Calculated properties

[RPBE on r2SCAN geometries] NbN (P-6m2), dissolved Ru, rich limits set by the pure elements or spontaneous vacancies, ignoring other compounds (remark: the same calculation in r2SCAN missed its lab check): activation energy for Nb-vacancy-mediated diffusion at equilibrium under Nb-rich conditions, referenced to the most stable site = 5.04 eV, activation energy for Nb-vacancy-mediated diffusion at equilibrium under N-rich conditions, referenced to the most stable site = 3.13 eV
[DFT-PBEsol] Pca2₁ Hf₀.₅Zr₀.₅O₂ with Ga on 6.25% and Ta on 6.25% of the cation sites, stress-free, one Hf₁₄Zr₁₄Ga₂Ta₂O₆₄ SQS, homogeneous ferroelectric reversal along the tetragonal-mediated path (remark: not checked against measurements): activation barrier for ferroelectric switching = 37.3 meV per formula unit, energy of the switched state referenced to the as-built state, dopants staying on the same sites = 2.2 meV per formula unit, half of the polarisation reversal 2P_s along the c-axis = 50.4 μC cm⁻²